{"compound": "CuYSb2", "space_group": "No. 129", "system": "(001) facet", "method": "DFT (r2SCAN)", "surface energy per unit area [J/m2]": 0.69}